DFT results

## TiSi2C3 in P63mc
PBEsol+SOC results
hole effective mass mh* harmonically averaged over directions: 0.791 m_0

## Al3Ga3P4As2 in Cm, 1 + 1 superlattice
GGA-PBEsol results
average distance d_avg from Ga to the 4 nearest atoms: 2.395 Å
average distance d_avg from Al to the 4 nearest atoms: 2.392 Å

## FeMo in Pm-3m, 1 + 1 superlattice
WC results
near-Fermi-level density of states (DOS, window half-width ≈ 0.4 eV): 1.089 states/eV per atom
spin polarization near EF: 35.47 %
maximum spin magnetic moment on a single atom: 1.893 μ_B

## orthorhombic Al3PSbAs in Pmm2, (1+1) SL
PBE0@PBE results
calculated E_gap: 2.0 eV